Computed values

Formula & Symmetry & Case & Method & Remark & Result \\
\hline
C2PbSi & P3m1 & - & HSE06 & - & theoretical band gap 1.2 eV \\
LiCa3MgB3N6 & R-3m & +2.4% biaxial strain in the (0001) plane & r²SCAN & - & static dielectric constant 19 \\
GaIn3P3Sb & R3m & -1% biaxial strain in the (0001) plane & r²SCAN & - & energy relative to the unstrained cell 2.210 meV/atom; mean in-plane stress, positive in tension -1.355 GPa \\
Ce2Ru3Pt3B4 & P6/mmm & +0.75% uniaxial strain along [0001] & PBEsol & doubtful & magnetic moment 0.0 μB/atom \\